Simulation summary

compound  space group  system  theory  remark  ordinary weak-field Hall coefficient at 295 K (negative if electron-like) [×10⁻¹⁰ m³/C]
Ni2TaAl  Fm-3m  r2SCAN structure  r2SCAN + Boltzmann transport with a constant mean free path  this method missed its lab check; the lattice has imaginary phonons at 295 K in one or more functionals  2.80